DFT results

## Co2Al5 (P63/mmc), Re substituting for Co (12-fold site), 1 in 8
r2SCAN+rVV10 results
substitutional energy: 0.88 eV